Simulation summary

| Formula | Space group | Method | Bulk modulus K [GPa] |
|---|---|---|---|
| hexagonal Ru6MgP4 | P-6m2 | r²SCAN | 246 |
| monoclinic Bi2Y4AsS | P2/m | r²SCAN+rVV10 | 73 |